Calculated properties

| Crystal | Space group | System | Method | Result |
|---|---|---|---|---|
| MoSeTe | P2$_{1}$/m, #11 | -0.8% biaxial strain in the (001) plane | PBE+D3(BJ) | average volume per atom 22.2 Å3/atom |
| FeMnNi | P3m1, #156 | - | DFT-PBEsol | DOS within ~0.2 eV of E$_{F}$ 1.285 states/eV per atom; average Fermi velocity 2.797 10⁵ m/s; orientationally averaged unscreened plasma frequency 5.877 eV; in-plane Drude plasma frequency 6.714 eV; ω$_{p}$ ∥ c 3.667 eV; (ρλ)_avg over directions 5.627 10⁻¹⁶ Ω m² |
| Mg$_{3}$ScGaO$_{6}$ | R3m, #160 | +0.75% shear strain between [1-100] and [0001] | PET-OMat-S (machine-learned potential) | strain-induced change in total energy 0.137 meV/atom; τ$_{shear}$ 0.469 GPa |
| NiC$_{3}$P$_{4}$ | I$\bar{4}$2m, #121 | at 4 GPa | DFT-PBE | lattice parameter a 4.501 Å; lattice constant c 8.873 Å; theoretical density 4.038 g/cm^3; average distance from each atom to its closest neighbor 1.909 Å; average C-site bond length (4 nearest neighbors) 1.919 Å |
| Ca2H2ClBr | P4mm | -1% biaxial strain in the (001) plane | optB88-vdW | strain-induced change in total energy 0.751 meV/atom; average in-plane normal stress (+ tensile, − compressive) -0.654 GPa |
| ZrSiC2 | P63mc | -3% biaxial strain in the (0001) plane | revPBE | orientationally averaged effective hole mass (harmonic average) 0.559 m0 |
| TaVNb$_{2}$S$_{8}$ | - | 2D sheet, +1.2% biaxial strain in its plane | WC | net magnetic moment μ 0.14 μB/atom |
| SnSiC$_{2}$ | P$\bar{4}$m2, #115 | +1.6% uniaxial strain along [100], other dimensions held | PET-MAD-S 1.6 (machine-learned potential) | strain-induced change in total energy 3.828 meV/atom; uniaxial tensile stress (negative in compression) 5.848 GPa |